Q: What does LDA give for VMnAs (P-62m) (remark: the magnetic order is undecided)?
A: The net spin moment is 0.01 μ_B/atom.